Crystal, Space group, Functional, Remark, "E_mix (ref. WO3 and MoO3, both P4/nmm) [meV/atom]"
MoWO6, P4mm, GGA-PBEsol, doubtful: the cell and its end members may not have kept one structure, 3.289